First-principles data

compound  symmetry  system  functional  average volume per atom [Å³/atom]
NaFeO6I  P312, no. 149  -  MACE-MPA-0+D3(BJ) (machine-learned potential)  12.7
LuScIn4S8  C2/m, no. 12  (010)-plane biaxial strain: -1%  r2SCAN  23.7